Calculated properties

a symmetric Σ5 [001] tilt grain boundary on the (310) plane of CsCl-type RuAl containing Cu in place of Al (GB solute coverage = 3.55 atoms nm⁻²) was studied in r²SCAN + Landauer transport (remark: this method missed its lab check on pure metals' clean boundaries; may not be converged), where its RA_doped − RA_clean equals 0.25 fΩ m², its ASR (area-specific resistance) equals 2.64 fΩ m², its mean electron reflectivity equals 77.5 % and its ballistic Landauer conductance per unit area equals 0.2935 ×10¹⁵ S/m².

Within LDA on r²SCAN+rVV10 geometries, the 180° DW on (10-10) in wurtzite-type Al0.917Lu0.083N (IDB* (zigzag) domain wall, one random supercell of 216 sites, no configurational averaging) (remark: not checked against measurements) is found to have a domain-wall energy of 213 mJ/m² and a mean ΔE_DW,mig (flat wall, single step) of 502 mJ/m².

Within r²SCAN + spin-orbit coupling + Boltzmann transport with a constant mean free path, MgZn2-type CaCd2 (at the r2SCAN equilibrium geometry) (remark: the same calculation in r2SCAN missed its lab check) is found to have a Hall carrier density at 295 K from the absolute value of the average Hall coefficient of 0.730 ×10²² cm⁻³ and a Hall mobility per nm of mean free path at 295 K of 4.54 cm²/(V s).

a single Cu adatom on Ta(110) with Ag in a quarter of its top layer was studied in transition-state theory on RPBE with r²SCAN+rVV10's prefactor (remark: not checked against measurements; the added element's arrangement is assumed; the prefactor is assumed, and may be tenfold off), where its single-path rate of place exchange between adatom and surface atom at 25 °C equals 29 s⁻¹, its single-path rate of place exchange between adatom and surface atom at 100 °C equals 4300 s⁻¹, its single-path rate of place exchange between adatom and surface atom at 250 °C equals 1.3e+06 s⁻¹ and its single-path rate of place exchange between adatom and surface atom at 400 °C equals 3e+07 s⁻¹.

Within rev-vdW-DF2, cleavage of bromine from surface-bound SiBr3Cl, with SiBr2Cl and Br both staying adsorbed, on tetragonal MoSi2(112) terminated by silicon is found to have a length of the breaking Si-Br bond in the transition state of 2.29 Å, a magnitude of the TS imaginary frequency with the slab atoms held fixed of 75 cm-1, a total net Bader charge of the adsorbed species in the TS geometry of -0.29 e and a ZPVE correction to the forward barrier height of -0.02 eV.

Within HSE06, a lattice vacancy (VGe) in germanium (Ge) (at the measured lattice, charge -1, spin 1/2, about Cs symmetry, nucleus: Ge with 4 Ge at 2.45 to 2.47 Å, 4.21 Å from the atom with the most spin) (remark: probably depends on the cell's size; sensitive to the k-mesh; rough, as it's sensitive to the k-mesh; the isotropic part lacks core polarization) is found to have a principal HFCC A(⁷³Ge), smallest in magnitude of -7.32 MHz, an intermediate-magnitude principal value of the ⁷³Ge hyperfine tensor of -7.49 MHz and a ⁷³Ge principal hyperfine coupling constant (largest in magnitude) of -13.8 MHz.

O vacancy in amorphous In–Ga–Zn–O with a cation ratio In:Ga:Zn of 3:1:2 (168-atom cell, configuration 6) was studied in HSE06 (relaxed in HSE06) (remark: a learned potential made the glass; not checked against measurements; the RPA puts such levels lower in energy; corrected for the glass's own relaxation), where its trap depth below E_C of the (+2/0) level, with the energetically preferred site taken for each charge equals -0.35 eV.

1L-In2S3 (α-In2Se3 type) (at +1% biaxial strain, uniform polarization reversal at fixed lattice, starting with the fourfold metal below and sixfold above, s is the path length over all atoms) was studied in r²SCAN+rVV10 (remark: not checked against measurements), where its height of the middle anion above the metals' mean at s = 0.3 Å equals 0.38 Å, its height of the middle anion above the metals' mean at s = 0.6 Å equals 0.36 Å, its height of the middle anion above the metals' mean at s = 0.91 Å equals 0.32 Å, its height of the middle anion above the metals' mean at s = 1.24 Å equals 0.26 Å, its height of the middle anion above the metals' mean at s = 1.52 Å equals 0.20 Å and its height of the middle anion above the metals' mean at s = 1.83 Å equals 0.14 Å.